Within DFT-HSE06, a hydrogen–fluorine defect pair (H_i–F_O) in θ-aluminum(III) oxide (ground-state structure at each charge state q) (remark: the pair may not be bound; not checked against measurements) is found to have a change in defect formation energy at -1.5% volumetric strain under hydrostatic deformation, charge state +2, Fermi level at the VBM of 89 meV, a change in defect formation energy at +1.5% volumetric strain under hydrostatic deformation, charge state +2, Fermi level at the VBM of -93 meV, a ΔE_form (-2% biaxial strain, (001) plane, q = +2, EF at VBM) of 219 meV, a ΔE_form (+2% biaxial strain, (001) plane, q = +2, EF at VBM) of -214 meV, a change in defect formation energy at -1% strain under uniaxial stress along [100], charge state +2, Fermi level at the VBM of 20 meV and a change in defect formation energy at +1% strain under uniaxial stress along [100], charge state +2, Fermi level at the VBM of -21 meV.

A carbon atom occupying an oxygen lattice site (CO) in beta-gallium sesquioxide (3-fold Ga-coordinated O site, mean distance 1.91 Å, total magnetic moment 1 μB for q = +3 and 0 μB for q = +2, metastable configuration for q = +3) was studied in DD-r2SCAN (remark: it has rearranged away from the named sites; one charge is never the lowest (negative U)), where its (3+/2+) defect level above the top of the valence band equals 2.41 eV and its (3+/2+) defect level below the bottom of the conduction band equals 3.13 eV.

Within optB88-vdW//rev-vdW-DF2, surface decomposition of AlHI* to AlI* + H* on the Al termination of θ-CuAl2(001) (remark: the same calculation in rev-vdW-DF2 missed its lab check) is found to have an activation energy from the adsorbed reactant of 0.48 eV.

Within DD-PBE0 on HSE06 geometries, a vacancy–magnesium defect pair (VO–MgIn) in cubic diindium trioxide (charge +2, spin 1/2, on the In site with 6 O at a mean 2.19 Å, about C1 symmetry, nucleus: In with 6 O at 2.15 to 2.26 Å, 2.26 Å from the atom with the most spin) is found to have a ¹¹⁵In nuclear quadrupole coupling constant of 144 MHz and a ∫(ρ↑ − ρ↓) dV over the atom's Voronoi cell of -0.004 electrons.

Within DFT-r2SCAN, cubic aluminium (Al) (Fm-3m) (constant hydrostatic P = −2 GPa, tension ∥ [111], other σij relaxed, σ and ε referenced to the state under P alone) (remark: not checked against measurements; approximate; only a few wavevectors were tested) is found to have a true stress at the onset of the first instability (soft phonon mode) of 9.94 GPa and a relative elongation ΔL/L0 at the first loss of stability of 16.4 %.

Within transition-state theory on ωB97M(2)//PBE0-D3(BJ), the gas-phase reaction BH2Ph → BH + C6H6 (remark: not checked against measurements) is found to have a log10(k∞/s⁻¹) at 200 °C of -32.7, a log10(k∞/s⁻¹) at 300 °C of -24.5 and a log10(k∞/s⁻¹) at 400 °C of -18.8.

Within ωB97M-V//ωB97X-D3(BJ), the formation of the PtBr(CO)2⁺/Br⁻ ion pair in electron collisions with free PtBr2(CO)2 molecules (remark: not checked against measurements) is found to have a 0 K thermochemical threshold energy of 7.88 eV.

Within rev-vdW-DF2, Al(CH3)2Cl* → Al(CH3)Cl* + CH3* on Mo(111) (remark: this method missed its lab check) is found to have an activation energy from the adsorbed reactant of 0.49 eV and a TS energy vs. gas-phase reactant of -2.79 eV.

Within DFT-r2SCAN, an O atom (bonded to 2 In, 1 Ga and 1 Zn at 1.88 to 2.49 Å) in non-crystalline In–Ga–Zn oxide with [In]:[Ga]:[Zn] = 1:2:1 (melt-quench model no. 2, without defects) (remark: such values missed their lab check; a learned potential made the glass) is found to have a C_Q (e²qQ/h) of ¹⁷O of -3.84 MHz and a η (EFG) of 0.75.

Within transition-state theory on r2SCAN+rVV10, the reaction N-H* + Ru(tmm)(CO)3 → N-Ru(CO)3(tmm·H)* (Ru(tmm)(CO)3 = tricarbonyl(trimethylenemethane)ruthenium) on amorphous Si2N2O functionalized with NH2 at 1.7/nm², OH at 3.4/nm² and NH at 3.4/nm² (supercell area 1.18 nm², p_gas = 10 Pa) (remark: this method missed its lab check on sticking probabilities; a lower path may exist; its edge-sharing tetrahedra may be unusually reactive; one patch of a glass that a learned potential made; the product can fall back, so it assumes a further step that takes 1 s; the slab has a lower form; with estimated vibrations) is found to have a log₁₀ of the net reaction rate per surface site (s⁻¹) at 150 °C, side reactions ignored of -16.8, a log₁₀ of the net reaction rate per surface site (s⁻¹) at 250 °C, side reactions ignored of -16.3, a log₁₀ of the net reaction rate per surface site (s⁻¹) at 350 °C, side reactions ignored of -15.9 and a log₁₀ of the net reaction rate per surface site (s⁻¹) at 450 °C, side reactions ignored of -15.6.

An added O atom (bonded to 1 H at 0.97 Å and 1 Si at 1.59 Å with an angle of 122°; 3.9 Å into the amorphous Si2N2O from the interface) at a Si dangling bond (backed by two N and one O) with added OH (charge 0; 3.9 Å into the amorphous Si2N2O from the interface) in a stack of Si2N2O on Si(001) was studied in r2SCAN ΔSCF on HSE06 geometries (remark: atoms' shifts narrowly missed their lab check; one small model of the interface), where its O 1s BE shift (reference: mean peak position inside the amorphous Si2N2O, defect absent) equals 0.23 eV.

A silicon vacancy defect (VSi) in tetragonal hafnium(IV) silicate (HfSiO4) (I4_1/amd) (total magnetization (μB): 1 for q = -3, 0 for q = -4, metastable minimum for q = -3) was studied in DD-r2SCAN (remark: one charge is never the lowest (negative U); an unsure charge correction; such values missed their lab check), where its Franck–Condon energy EFC in final charge state -3, from the ground-state geometry of initial charge state -4 equals 1.21 eV, its Huang–Rhys factor in charge state -3, starting from the geometry of charge state -4 equals 35, its effective phonon frequency ħΩ for charge state -3 in the -3/-4 configuration coordinate diagram equals 28 meV, its Franck–Condon energy EFC in final charge state -4, from the ground-state geometry of initial charge state -3 equals 1.54 eV, its Huang–Rhys factor in charge state -4, starting from the geometry of charge state -3 equals 42 and its effective phonon frequency ħΩ for charge state -4 in the -3/-4 configuration coordinate diagram equals 32 meV.

Within DD-r2SCAN, a magnesium–carbon defect pair (MgHf–CO) in ferroelectric orthorhombic hafnium(IV) oxide (ground-state structure at each charge state q) (remark: the supercell may bias an open shell's anisotropy; not checked against measurements) is found to have a strain derivative of the defect formation energy, dE_f/dε, for biaxial tension in the (001) plane, q = +1, EF at the VBM of -25 meV/% and a slope of defect formation energy vs. tensile strain, uniaxial stress along [100], charge +1, Fermi level at the valence band edge of 37 meV/%.

gaseous NCO (name: the neutral radical of the isocyanato ligand) was studied in binary-encounter-Bethe (BEB) theory on Hartree-Fock orbitals with an ωB97M-V threshold (remark: not checked against measurements), where its position of the maximum in the electron ionisation cross-section equals 98 eV.

Within RPBE-D3//r2SCAN+rVV10, EtOH adsorbed on hydroxylated monoclinic ZrO2(-111), with 4.5 bridging OH per nm² (adsorbed as the whole molecule, 0.75 per square nanometre) (remark: not checked against measurements; a bond of the surface opens) is found to have an adsorption energy (negative if bound) of -1.15 eV.

Within r2SCAN+rVV10//rev-vdW-DF2, CH3NC(CH2)N* → CH2NC(CH2)N* + H* on the Si-terminated NiSi2(111) surface (remark: the same calculation in rev-vdW-DF2 missed its lab check) is found to have an activation energy from the adsorbed reactant of 1.30 eV.